MgHgZnCdTe$_4$ (space group Cm, monoclinic)
functional: AM05
calculated band-gap energy: 0.58 eV

Ge$_2$Sn$_4$Se$_5$Te (space group P3m1, trigonal)
functional: DFT-PBEsol
formation energy from the elements: -0.35 eV/atom

NaYSSe (space group R3m)
functional: DFT (r2SCAN)
remark: without LO-TO splitting
highest optical phonon frequency at Γ: 262 cm^-1

PbZn$_2$Te$_3$ (space group Imm2, orthorhombic), constrained to the HgZn$_2$Te$_3$ lattice
functional: PET-OMAD-S+D3(BJ) (machine-learned potential)
remark: without LO-TO splitting
highest optical phonon frequency at Γ: 236 cm^-1